Simulation summary

Task: estimate the ωB97M-V//ωB97X-D3(BJ) result for the gas-phase dissociation VF4⁻ → VF3 + F⁻ (remark: not checked against measurements).
Answer: D(0 K) 4.40 eV

Q: What does LAK ΔSCF on r2SCAN geometries give for an In atom (neighbours O at 2.05, 2.12, 2.17, 2.17 and 2.20 Å; nearest metal Zn at 2.96 Å; 2.46 Å from the defect) at an O vacancy (charge +2; the missing O was bonded to 3 In; nearest metals In at 2.3 Å, In at 2.5 Å, In at 3.0 Å, In at 3.2 Å and In at 3.3 Å) in amorphous phase of In-Ga-Zn-O with 5:1:6 cation stoichiometry (remark: not checked against measurements; a learned potential made the glass; includes a lasting rearrangement of the glass; without the cell's charged background, about 0.2 eV higher per unit of positive charge)?
A: The In 3d XPS binding energy shift vs. the mean over In atoms in the defect-free film is 0.31 eV.

Q: What does optB88-vdW//rev-vdW-DF2 give for acac-covered Mo(110) (1.75 nm² cell, acac: acetylacetonate) (remark: not checked against measurements)?
A: The adsorbate formation energy, averaged over all adsorbates at 0.6/nm², with respect to CH4(g), H2O(g) and H2(g) is 2.05 eV, the adsorbate formation energy, averaged over all adsorbates at 1.1/nm², with respect to CH4(g), H2O(g) and H2(g) is 2.01 eV, the adsorbate formation energy, averaged over all adsorbates at 1.7/nm², with respect to CH4(g), H2O(g) and H2(g) is 2.01 eV, the adsorbate formation energy, averaged over all adsorbates at 2.3/nm², with respect to CH4(g), H2O(g) and H2(g) is 2.08 eV and the adsorbate formation energy, averaged over all adsorbates at 2.9/nm², with respect to CH4(g), H2O(g) and H2(g) is 2.21 eV.

Task: estimate the r2SCAN+rVV10 result for Zn-Ti co-doped wurtzite AlN with 8.33% Zn and 8.33% Ti on the cation sites ((0001) layer biaxially strained by -1%, one Al40Zn4Ti4N48 quasirandom cell, no configurational averaging) (remark: not checked against measurements).
Answer: static k value perpendicular to the c-axis at fixed strain 8.59 and static dielectric tensor component ε33 at fixed strain 11.06